{"compound": "monoclinic Zn₂GeP₂Cl₂", "space_group": "C2, No. 5", "method": "revPBE+D3(BJ)", "cell volume per atom [Å^3/atom]": 22}